Computed values

HISS gives interstitial O near the interface of SiO2 on Si3N4 (1.5 Å into the amorphous Si3N4 from interface 2, bonded to 3 Si at charge +2, bonded to 2 Si at charge -2) (remark: one site in one model; the defect moves or rebonds away from this site; its depth differs with its charge; the same calculation in HSE06 missed its lab check) a transition level above valence band of amorphous Si3N4 (0/-2) of 2.59 eV.